Within r2SCAN+SOC, Ti3TaIn2 in P-3m1 is found to have a heat of formation of -0.20 eV atom⁻¹.
Within r2SCAN+D3(BJ), Ca2AlNO2 in Cmc21 is found to have a heat of formation of -2.54 eV atom⁻¹.
Within rev-vdW-DF2, BaY3Al8 in P3m1 (remark: doubtful: it includes the strain energy of another functional's geometry) is found to have a heat of formation of -0.43 eV atom⁻¹.
Mg2Cd2BeSe5 in Imm2 was studied in r2SCAN, where its heat of formation equals -1.04 eV atom⁻¹.
CuGePSe in R3m was studied in r2SCAN, where its heat of formation equals -0.20 eV atom⁻¹.
Within HSE06, ordered SnPbSe0.5Te1.5 in R3m (remark: doubtful: it includes the strain energy of another functional's geometry) is found to have a heat of formation of -0.39 eV atom⁻¹.
ordered KSe0.25S0.75 in P3m1 was studied in r2SCAN, where its heat of formation equals -1.11 eV atom⁻¹.
Mg3ZnGa2Al3 in P-62m was studied in vdW-DF3-opt1, where its heat of formation equals -0.13 eV atom⁻¹.
MgBeSn2As4 in I-4 was studied in r2SCAN, where its heat of formation equals -0.32 eV atom⁻¹.
Within LDA, Cs2Te5 in C2/m is found to have a heat of formation of -0.58 eV atom⁻¹.
MgCd3HgSe5 in R3m was studied in PET-OMat-S+D3(BJ) (machine-learned potential), where its heat of formation equals -0.60 eV atom⁻¹.
Within r2SCAN+SOC, Nb2Zr4B3C in C2 is found to have a heat of formation of -0.50 eV atom⁻¹.